Calculated properties

InMe3 adsorbed on bare WC(0001), ending in W, coverage 1.14 per nm², reacted: split into InCH3 (on W) and 2 × CH3 (on W), 2 In-C bonds opened | r²SCAN+rVV10 | net Bader charge on the adsorbate's original atoms: -1.18 e | adsorption-induced work function change: -1.24 eV